First-principles data

Ge (Fd-3m, cubic), ordered alloy with Pb substituting for 1 of 16 Ge atoms, neutral Ge15Pb cell of symmetry F-43m, in shear on (111) along [11-2], other stresses relaxed
functional: DFT-r2SCAN
true shear stress at a shear strain of 21%: 4.99 GPa
true shear stress at a shear strain of 24.5%: 5.03 GPa
true shear stress at a shear strain of 28%: 5.10 GPa
true shear stress at a shear strain of 31.5%: 5.10 GPa
true shear stress at a shear strain of 35%: 5.02 GPa
true shear stress at a shear strain of 38.5%: 4.74 GPa